DFT results

A Ru-on-Ga substitution (Ru_{Ga}) in zinc-blende GaP [F-43m] (charge +1, atom: Ga with 4 P at 2.35 to 2.41 Å, 3.8 Å from the defect) was studied in HSE06 ΔSCF on r2SCAN geometries (remark: such values missed their lab check, which had only other elements; one k-point can split like atoms by about 0.3 eV), where its Ga 2p core-level shift relative to the perfect crystal equals 0.24 eV.